When BeZn2S2Se [P3m1] is calculated with PBE, the cell length a is 3.789 angstrom, the c-axis length is 9.342 angstrom, the crystallographic density D$_{x}$ is 4.044 g/cm3 and the average distance from each atom to its closest neighbor is 2.257 angstrom.